Compound, Symmetry, Case, Method, Remark, Result
"indium gallium oxide (amorphous, 1 In per 2 Ga)", -, "O atom (bonded to 3 In; 3.55 Å from the defect) at an O vacancy holding two H (charge +2; as one H on metal and a hydroxyl; the missing O was bonded to 3 Ga; nearest metals Ga at 1.8 Å, Ga at 2.3 Å, Ga at 2.7 Å, Ga at 3.0 Å and Ga at 3.0 Å)", r²SCAN, "not checked against measurements; a learned potential made the glass; without the cell's charged background, about 0.2 eV higher per unit of positive charge; with the core hole its sign may differ", initial-state O 1s binding-energy shift (relative to its element's mean in the defect-free film) -0.27 eV; initial-state O 1s binding-energy shift (relative to the same atom without the defect) 0.03 eV
amorphous In-Ga-Zn oxide (In:Ga:Zn = 3:1:1), -, "In atom (bonded to 5 O; to 6 O without the defect; 2.63 Å from the defect) at an O vacancy (charge 0; the missing O was bonded to 2 In and 2 Zn; nearest metals Zn at 1.4 Å, Zn at 1.5 Å, In at 2.4 Å, In at 2.6 Å and Zn at 3.6 Å)", r²SCAN, not checked against measurements; a learned potential made the glass; with the core hole its sign may differ, initial-state In 1s binding-energy shift (relative to its element's mean in the defect-free film) 0.28 eV; initial-state In 1s binding-energy shift (relative to the same atom without the defect) 0.20 eV
gaseous WF6(SMe2), -, name: (dimethyl sulfide)hexafluorotungsten, G0W0@ωB97X-D3(BJ)//ωB97X-D3(BJ), not checked against measurements, "binding energy of occupied level 13 (counted from the highest, with levels of like energy grouped) 16.4 eV; binding energy of occupied level 14 (counted from the highest, with levels of like energy grouped) 16.5 eV; binding energy of occupied level 15 (counted from the highest, with levels of like energy grouped) 17.3 eV; binding energy of occupied level 16 (counted from the highest, with levels of like energy grouped) 17.6 eV; binding energy of occupied level 17 (counted from the highest, with levels of like energy grouped) 17.7 eV; binding energy of occupied level 18 (counted from the highest, with levels of like energy grouped) 18.1 eV"
"aqueous scission of the Si-Si bond in Si(OH)F-Si by HF together with H3O⁺ on the edge of a 10-atom silicon cage terminated with H, a cluster model of Si (100)", -, "3 further explicit waters, etchant at 1 mol/L, its parts already together, associative path", PBE0-D3(BJ)/SMD//B3LYP-D4, this method missed its lab check, "Gibbs energy barrier at 25 °C (largest rise from the reactants or any minimum reached first) 91.3 kJ/mol; log10 of the Eyring rate per bond in s⁻¹ (25 °C, 1 mol/L of preassociated etchant) -3.2"
amorphous In-Ga-Zn oxide (In:Ga:Zn = 1:4:1), -, "O atom (neighbours Ga at 1.91 Å (which has 3 O), In at 2.10 Å (5 O), In at 2.14 Å (6 O); 2.6 Å from the defect) at an O vacancy with one H 2.2 Å away (charge 0; as H on metal; the missing O was bonded to 3 Ga; the metals nearest to the vacant site are Ga at 1.6 Å, Ga at 1.7 Å, Ga at 2.4 Å, Ga at 3.7 Å and Ga at 3.7 Å)", LAK on r2SCAN geometries, not checked against measurements; a learned potential made the glass; this form is never the stable one in HSE06, isotropic ¹⁷O hyperfine coupling -0.1 MHz; principal ¹⁷O hyperfine value (smallest in size) 3.6 MHz; principal ¹⁷O hyperfine value (middle in size) 5.0 MHz; principal ¹⁷O hyperfine value (largest in size) -8.8 MHz
β-Ga2O3, C2/m, "lithium–iron complex (Li_i–Fe_Ga), charge +1, spin 5/2, on the Ga site with 6 O at a mean 2.00 Å, about C1 symmetry, nucleus: O with 1 Li at 1.83 Å, 2 Ga at 1.87 to 2.04 Å and 1 Fe at 2.00 Å, 2.0 Å from the atom with the most spin", r2SCAN on HSE06 geometries, in a test radical the isotropic part was over 25% off the all-electron value, isotropic ¹⁷O hyperfine coupling a -14.8 MHz; axial ¹⁷O hyperfine coupling b (A∥ = a + 2b) -2.42 MHz
H-free a-SiO_xC_y with 9 at.% C (cell composition Si42C10O64), -, "reaction Si-C + HCl → Si-Cl + H-C of one molecule with one Si-C bond, at one 1.89 Å bond picked as typical, with the attacked Si bonded to 2 O and 2 C, and the leaving C to 4 Si at angles of 82°, 112° and 120° to the bond", r2SCAN on r2SCAN+rVV10 geometries, the same calculation in r2SCAN+rVV10 missed its lab check on reaction energies; the glass is a bond-switching model, "reaction energy (from the free gas and the empty glass, negative if favourable) 1.30 eV"
amorphous In-Ga-Zn oxide (In:Ga:Zn = 2:1:3), -, "O atom (bonded to 2 In and 1 Zn; 2.95 Å from the defect) at an O vacancy (charge +2; the missing O was bonded to 2 In and 1 Zn; nearest metals Zn at 2.3 Å, In at 2.3 Å, In at 2.8 Å, In at 3.1 Å and In at 3.2 Å)", LAK on r2SCAN geometries, such values missed their lab check; a learned potential made the glass, quadrupole coupling C_Q of ¹⁷O 4.04 MHz
Al2Sc, Fd-3m, "free-standing 1.19 nm diameter [110] nanowire, 33 atoms per repeat, as Al22Sc11, 300 K, current along the wire", RPBE on rescaled r2SCAN geometries, not checked against measurements, ballistic conductance (Fermi level shifted by -0.2 eV) 5.21 G₀; ballistic conductance (Fermi level shifted by -0.1 eV) 5.11 G₀; ballistic conductance (Fermi level shifted by +0.1 eV) 3.24 G₀; ballistic conductance (Fermi level shifted by +0.2 eV) 2.90 G₀
InGaZnO4 (amorphous), -, "In atom (with a share of the trapped electrons; neighbours O at 2.16, 2.17, 2.24, 2.26 and 2.57 Å; nearest metal In at 2.80 Å; 1.91 Å from the defect) at an O vacancy with one H 2.3 Å away (charge -1; as H on metal; the missing O was bonded to 3 In and 1 Ga; the metals nearest to the vacant site are In at 1.9 Å, In at 1.9 Å, Ga at 2.1 Å, In at 2.6 Å and Ga at 3.6 Å)", HSE06 on r2SCAN geometries, "such values missed their lab check, which had only other elements; a learned potential made the glass; it may ionize in a larger cell; metals trap two of the electrons, and in HSE06 such forms are almost never as stable as charge +1", quadrupole coupling C_Q of ¹¹⁵In -234 MHz; field-gradient asymmetry η 0.33
pristine α-Al2O3(1-102), -, "etch step *OH + *OH → *O + H2O(g) (H2O forming from OH and a neighbouring OH; once the site has reacted with 2 HBr), 1.22 nm² cell", r2SCAN+rVV10, not checked against measurements; the initial surface may have a lower form, activation barrier 1.54 eV; reverse barrier (from the adsorbed products) 0.11 eV
regular Si-Si bond with added H and OH near the interface of Si4O5N2 on Si(001), -, 1.0 Å into the Si from interface 1, HSE, one site in one model, net spin moment (charge state 0) 0.00 μB
the gas-phase protolysis YCl3 + H2O2 → Y(OOH)Cl2 + HCl, -, -, ωB97M-V//ωB97X-D3(BJ), this method missed its lab check on transition metals' reaction enthalpies, reaction enthalpy at 298 K 1.9 kJ/mol; Gibbs energy of reaction at 100 °C and 1 bar 5.1 kJ/mol; Gibbs energy of reaction at 200 °C and 1 bar 5.8 kJ/mol; Gibbs energy of reaction at 300 °C and 1 bar 6.4 kJ/mol; Gibbs energy of reaction at 400 °C and 1 bar 6.8 kJ/mol
α-quartz SiO2(10-10) with 7.6 × 10¹⁴ vicinal silanols cm⁻², -, "etch step (*O)3Si(OH) + HCl(g) → (*O)2SiCl(OH) + *OH (HCl breaking the Si-O back bond), 1.31 nm² cell", r2SCAN+rVV10, charges from the smooth valence density, Bader charge of the reacting O atom at the transition state -1.51 e; Bader charge of the reacting Si atom at the transition state 3.17 e; Bader charge of the reacting Cl atom at the transition state -0.73 e; Bader charge of the reacting H atom at the transition state 0.68 e
monoclinic HfO2, P21/c, "lithium–titanium complex (Li_i–Ti_Hf), charge -1, spin 1, about C1 symmetry, nucleus: Ti with 7 O at 2.09 to 2.38 Å and 1 Li at 2.31 Å, part of the defect and with the most spin", HSE, "not checked against measurements; the sign means little, as η is near 1", quadrupole coupling eQVzz/h of ⁴⁷Ti 23.2 MHz; field-gradient asymmetry η 0.99
SiO2 on Si(001), -, O atom (bonded to 2 Si at 1.58 to 1.68 Å with an angle of 159°; 2.6 Å from the defect's centre; 0.6 Å into the amorphous SiO2 from the interface) at a regular Si-Si bond with added F (charge +1; 0.2 Å into the amorphous SiO2 from the interface) in a stack, HSE06 ΔSCF, atoms' shifts narrowly missed their lab check; one small model of the interface, core-level O 1s binding-energy shift (relative to the mean line inside the amorphous SiO2 without the defect) 0.40 eV
the reaction MoO2(acac)2(g) + 11 N2H4(g) → Mo(s) + 4 HCN(g) + 6 CO(g) + 18 NH3(g), -, acac: acetylacetonate, r2SCAN+rVV10//rev-vdW-DF2, "this method missed its lab check, putting depositions too far uphill", electronic reaction energy -1.55 eV; reaction free energy with each gas at 1 bar (200 °C) -14.65 eV; reaction free energy with each gas at 1 bar (300 °C) -17.09 eV; reaction free energy with each gas at 1 bar (400 °C) -19.52 eV
MoN, Pnma, "vacancy-mediated migration of chromium, on Mo's site, paired with a vacancy of Mo, axes b < c < a", optB86b-vdW on r2SCAN geometries, "not checked against measurements; the perfect host can distort, which makes this less sure", solute-vacancy binding energy (positive if they attract) 0.00 eV
monoclinic ZrO2, P21/c, "gold substituting for zirconium (Au_Zr), net spin 1 μB at charge 0 and 0 μB at charge -1", HSE, one charge is never the lowest (negative U), mass-weighted displacement ΔQ between the charge states (0/-1) 2.78 amu^½ Å; largest displacement of an atom between the charge states (0/-1) 0.22 Å
H-Si(100)(2×1) with one Si-H bond on each dimer atom, -, "one impact of a neutral 5 eV H atom, incident along the normal, aimed at a point 0.1 Å from the highest Si atom, on a line that passes 0.58 Å from H 1.4 Å above the top and 0.10 Å from Si at the top, slab at 0 K, depths below the host's highest atom, negative above it", r2SCAN molecular dynamics, "the total energy wasn't well conserved; one trajectory, not a mean", kinetic energy of the slab (at 0.3 fs) 0.00 eV; kinetic energy of the slab (at 2.3 fs) 0.00 eV; kinetic energy of the slab (at 4.4 fs) 0.00 eV; kinetic energy of the slab (at 6.4 fs) 0.03 eV; kinetic energy of the slab (at 8.7 fs) 0.35 eV; kinetic energy of the slab (at 11.5 fs) 1.13 eV
amorphous phase of As2Se3, -, "reaction As-As + HF → As-F + H-As of one molecule with one As-As bond, at one 2.57 Å bond picked for a low transition state, with the attacked As bonded to 2 Se and 1 As, and the leaving As to 2 Se and 1 As at angles of 93° and 104° to the bond", r2SCAN on r2SCAN+rVV10 geometries, "barely checked against measurements; a learned potential made the glass; other bonds change too; probably about 0.2 eV too low, to judge by coupled cluster on molecules; the highest of 2 saddles", transition-state energy (relative to the free gas and the empty glass) 1.01 eV; activation barrier (from the molecule's lowest state beside the bond) 1.21 eV
"amorphous multicomponent oxide with In, Ga and Zn cations in a mole ratio of 4:1:1", -, "In atom (bonded to 5 O; 3.87 Å from the defect) at interstitial H (charge +1; as a hydroxyl; nearest metals Zn at 2.3 Å, Ga at 2.5 Å, In at 2.6 Å, In at 3.4 Å and In at 3.4 Å)", r²SCAN, "not checked against measurements; a learned potential made the glass; includes a lasting rearrangement of the glass; without the cell's charged background, about 0.2 eV higher per unit of positive charge; with the core hole its sign may differ", initial-state In 1s binding-energy shift (relative to its element's mean in the defect-free film) -0.13 eV; initial-state In 1s binding-energy shift (relative to the same atom without the defect) 0.01 eV
TiN(001)/a-HfO2/a-SiO2/TiN(001) with 1.7 nm⁻² of excess O, -, Si atom (bonded to 3 O at 1.61 to 1.66 Å and 1 Si at 2.41 Å; 1.4 Å from the defect's centre; 5.3 Å into the amorphous SiO2 from the electrode's outer plane) at an O vacancy (4.1 Å into the amorphous SiO2 from the electrode's outer plane) in a stack, r2SCAN ΔSCF, "atoms' shifts narrowly missed their lab check; one small model of the interface; the stack has a lower, rebuilt form; the frozen core made Si's shifts 12% too large in test molecules", core-level Si 2p binding-energy shift (relative to the same atom without the defect) -1.03 eV
reaction Ru(Me-amd)2(CO)2* → Ru(CH3NC(CH3)NCH2)(Me-amd)(CO)2* + H* on Ru(0001) precovered with 13.2 Al per nm², -, "1.59 nm² cell, Me-amd: N,N'-dimethylacetamidinate", optB88-vdW//rev-vdW-DF2, "the same calculation in rev-vdW-DF2 missed its lab check on clean surfaces' barriers; the barrier may be too high, as the path starts above the reactants' lowest state; the surface itself rearranges; the layer rearranges into a higher form than its reference, and a lower one may exist; the search may have missed a lower arrangement of the layer", activation barrier from the adsorbed reactant 2.18 eV; energy of the transition state relative to the gas-phase reactant 0.15 eV
(-111)-oriented HfF4 surface, -, "reaction Hf(C2H5)4* → Hf vacancy + Hf(C2H5)4(g) at a top Hf atom (originally bonded to 6 F), 1.78 nm² cell", HSE06-D3(BJ)//r2SCAN+rVV10, not checked against measurements, desorption energy of the etch product 1.99 eV
reaction Hf(N(CH3)2)2Cp(NH)* → Hf(N(CH3)2)Cp(NH)* + N(CH3)2* on Hf/N-terminated HfN(100), -, -, RPBE//rev-vdW-DF2, -, activation barrier from the adsorbed reactant 0.44 eV
Rh, Fm-3m, "cleavage through a sheet of Cd on Rh sites in the (111) plane, 4.0 Cd per nm² or 1 per 4 primitive cells of the plane, neutral cell, cut between atomic planes 2.19 Å apart, with Cd on the relaxed surface after cleaving", r²SCAN, r2SCAN probably overstates the clean faces' magnetism, work function (of the face with Cd) 4.81 eV
hexagonal GaN, -, "nitrogen–aluminum complex (N_i–Al_Ga), charge 0, C1 symmetry, local vibrational mode: the 3rd highest of 6, in a phonon gap", HSE06 at r2SCAN's lattice, "its lab check passed, but had no case like this", harmonic wavenumber 462 cm-1
"amorphous multicomponent oxide with In, Ga and Zn cations in a mole ratio of 1:1:4", -, "Zn atom (neighbours O at 1.91 and 1.93 Å; H at 1.64 Å; nearest metal Zn at 2.57 Å; 1.64 Å from the defect) at an O vacancy with one H 2.9 Å away (charge -1; as H on metal; the missing O was bonded to 4 Zn; the metals nearest to the vacant site are Zn at 1.1 Å, Zn at 1.6 Å, Zn at 2.2 Å, Zn at 3.2 Å and Zn at 3.3 Å)", r²SCAN, "not checked against measurements; a learned potential made the glass; metals trap two of the electrons, and in HSE06 such forms are almost never as stable as charge +1; includes a lasting rearrangement of the glass; without the cell's charged background, about 0.2 eV higher per unit of positive charge; with the core hole its sign may differ", initial-state Zn 1s binding-energy shift (relative to its element's mean in the defect-free film) 0.98 eV; initial-state Zn 1s binding-energy shift (relative to the same atom without the defect) 1.15 eV
Sb interstitial in amorphous SiBCN with an H content of 8%, -, "charge +2, Fermi level at mid-gap, mean over cells' lowest sites", r²SCAN, not checked against measurements; the glass is a bond-switching model; the guest binds to a flaw of the glass in some cells; charge or spin leaves the guest in some cells; the glass settled further in some cells, solution energy (against bulk Sb) 2.69 eV; solution energy (against a free Sb atom) 0.15 eV
reaction SiCH2CHCH2* → CH2CHCH2* + Si* on Ni/Si-terminated NiSi(010) (axes b < a < c), -, -, rev-vdW-DF2, not checked against measurements, reaction energy (each species adsorbed separately) -0.09 eV
"oxidation of the Si-Si bond of cluster-model silicon, SiH3-SiH3, by H2O2 in water", -, "2 further explicit waters, etchant at 1 mol/L, multistep oxidation", ωB97M-V/C-PCM//B3LYP-D4, this method missed its lab check, "Gibbs energy barrier at 25 °C (largest rise from the reactants or any minimum reached first) 127.4 kJ/mol; log10 of the Eyring rate per bond in s⁻¹ (25 °C, 1 mol/L of etchant) -9.5"